| Crystal | Symmetry | Method | Remark | Result |
|---|---|---|---|---|
| monoclinic Tl2Ge2S5 | C2/c | r2SCAN+rVV10 shifted to the HSE06 gap | - | index of refraction at 10° to the a-axis for a wavelength of 589 nm 2.66; refractive index along the b axis at 589 nm 2.66; n at 589 nm along the indicatrix axis 28° from the crystallographic c axis 2.69 |
| tetragonal Ti2Rh3Zn | P4/mmm | DFT-r2SCAN | - | Ti 3d projected DOS at the Fermi level (states/eV per Ti atom) 0.82; Rh 4d projected DOS at the Fermi level (states/eV per Rh atom) 0.45; Zn 3d projected DOS at the Fermi level (states/eV per Zn atom) 0.004 |
| monoclinic Sc2MgSn3 | C2/c | DFT-r2SCAN | - | abs(C_Q) for Mg 0.828 MHz; highest Mg NQR frequency 0.247 MHz |
| tetragonal BaIrGa6 | P4/mmm | DFT-r2SCAN | metallic, and in good metals electrons carry most of the heat | Pugh's ratio B/G 2.12; longitudinal sound velocity 4.06 km s⁻¹; shear wave velocity 2.19 km s⁻¹; mean sound velocity v_m 2.44 km s⁻¹; T_Debye 268 K; lower limit of lattice thermal conductivity 0.64 W m⁻¹ K⁻¹ |
| Sr14Sn3P12 | R3 | r2SCAN+rVV10 shifted to the HSE06 gap | - | refractive index n (λ → ∞) 2.94; high-frequency dielectric constant 8.66; RI at 589 nm 3.48; long-wavelength Δn 0.080; birefringence Δn at 589 nm 0.071; direct-transition absorption onset at α = 1 × 10⁴ cm⁻¹ 1.72 eV |
| GaS | R-3m | r2SCAN+rVV10 | - | number of 4s electrons per gallium atom in filled states 1.0; occupied Ga 4s band centre relative to the VBM -7.01 eV; number of 4p electrons per gallium atom in filled states 1.8; number of 3p electrons per sulfur atom in filled states 4.5; occupied S 3p band centre relative to the VBM -3.50 eV |
| orthorhombic AgCuScSe3 | Cmcm | r2SCAN+rVV10 | - | plasma energy 2.59 eV; root mean square (RMS) electron velocity on the Fermi surface 3.15 ×10⁵ m/s; resistivity–mean free path product (ρλ) 24.3 ×10⁻¹⁶ Ω m²; ω_p,min 1.31 eV; maximum plasma frequency 3.43 eV; figure of merit ρλ along the optimal transport axis 13.7 ×10⁻¹⁶ Ω m² |
| La7PdPt4 | Cm | DFT-r2SCAN | - | elastic tensor component C44 4.9 GPa; elastic tensor component C55 14.3 GPa; elastic tensor component C66 23.9 GPa; elastic tensor component C15 -3.5 GPa; elastic tensor component C25 1.0 GPa; elastic tensor component C35 4.2 GPa |
| orthorhombic RbAuSe2 | Cmcm | r2SCAN+rVV10 | - | valence-band separation E_v1 − E_v2 0.07 eV |
| tetragonal RbKEu2As2 | P4mm | r2SCAN+rVV10 | - | net magnetization 0.75 T |
| monoclinic Ni2IrTe4 | C2/m | DFT-r2SCAN | - | average Bader charge of Ni 0.13 e; average Bader charge of Ir -0.42 e; average Bader charge of Te 0.04 e |
| L10 AgSbTe2 | - | r2SCAN+rVV10 | - | occupied Te 5s band centre relative to E_F -11.40 eV; number of 5p electrons per tellurium atom in filled states 4.4; occupied Te 5p band centre relative to E_F -3.02 eV |